{"formula": "TiBe12", "sg": "No. 139", "xc": "r2SCAN meta-GGA", "effective isotropic Poisson ratio": 0.0941, "c11 [GPa]": 371, "c12 [GPa]": -4.0, "c13 [GPa]": 31.0, "c33 [GPa]": 307, "c44 [GPa]": 137, "experiment": "Poisson's ratio = 0.099 (D2b)"}